At the RPBE + transition-state theory with a kT/h prefactor level, a three-coordinated Si dangling-bond site (all three neighbours O) near the interface of SiO2 on a Si(001) substrate, interface model 2 (2.6 Å into the amorphous SiO2 from interface 1, total charge 0, reaction: Si• + NH3 → Si-NH2 + H) (remark: one path at one site in one model; the released atom ends up bonded, not free; an end point may not be fully relaxed; a higher saddle may be missing; more than one step, with one saddle converged; not checked against measurements) shows a log10 of the zero-point-corrected forward rate per second (at 125 °C) of 3.7 and a log10 of the zero-point-corrected forward rate per second (at 400 °C) of 7.7.